Calculated properties

| Crystal | Space group | Method | Remark | Compression modulus [GPa] | observed |
|---|---|---|---|---|---|
| ordered GeS0.5Se0.5 | R-3m, No. 166 | DFT-PBEsol | - | 69 | - |
| NbTaW2Si2 | Fmm2 | DFT-PBEsol | - | 252 | - |
| CaPd2AgZn2 intermetallic | P-3m1, No. 164 | DFT-PBEsol | - | 75 | - |
| TaRu2Ag intermetallic | I-4m2, No. 119 | MACE-MPA-0 (machine-learned potential) | - | 215 | - |
| barium scandium nickel silicide (BaScNi2Si2) | P4mm, No. 99 | DFT-PBEsol | - | 50 | - |
| sodium copper vanadium selenide (NaCu2VSe4) | P-42m, No. 111 | PET-MAD-S 1.6 (machine-learned potential) | - | 24 | - |
| ordered Mg0.4Hg0.6Se0.2Te0.8 | R3m, No. 160 | DFT-PBEsol | - | 40 | - |
| Al2B6N5P3 | P3m1, No. 156 | GFN1-xTB (tight binding) | - | 190 | - |
| zinc-blende GaSb | F-43m | AFQMC | - | 71 | bulk modulus = 56.1 GPa (4-coordinated) |
| Ga2AsTe | R-3m, No. 166 | PET-MAD-S 1.6 (machine-learned potential) | - | 65 | - |
| Al4AsSb3 | P3m1 | DFT (LDA) | - | 60 | - |
| Li2TeBr6 | P-31m, No. 162 | rVV10 | - | 18 | - |
| AlHfTaO6 | P42nm | DFT-PBEsol | - | 224 | - |
| ordered Ba2Zn0.5Cd0.5 | Cmmm, No. 65 | PET-OMat-S (machine-learned potential) | - | 14 | - |
| lanthanum tantalum telluride (LaTaTe4) | Cmc2_1, No. 36 | DFT-PBEsol | doubtful: it relaxed to a cell whose proportions differ from the given one's by over 8% | 40 | - |
| yttrium scandium indium nitride (YSc6InN8) | Cmmm, No. 65 | PET-MAD-S 1.6 (machine-learned potential) | - | 185 | - |
| calcium copper magnesium silicide (CaCuMgSi2) | I-4m2, No. 119 | DFT-PBEsol | - | 75 | - |
| Mo4S3SeTe4 | P3m1 | rVV10 | - | 48 | - |
| Ta4GeSi7 | Pmm2 | SevenNet-l3i5 (machine-learned potential) | - | 233 | - |
| W2MoS5Se | Cm, No. 8 | rVV10 | - | 57 | - |
| strontium silver selenide (SrAg2Se2) | P-3m1, No. 164 | MACE-MPA-0 (machine-learned potential) | - | 47 | - |
| lithium copper gallium fluoride (Li2CuGaF6) | C2/m, No. 12 | PBEsol+D3(BJ) | doubtful: the cell is unstable against strain in DFT | 50 | - |
| ordered GeTe0.5Se1.5 | P-3m1, No. 164 | rVV10 | - | 54 | - |
| TiAl (titanium aluminide) | P6_3/mmc, No. 194 | PET-OMAD-S (machine-learned potential) | - | 91 | TiAl (γ, P4/mmm): bulk modulus = 111 GPa |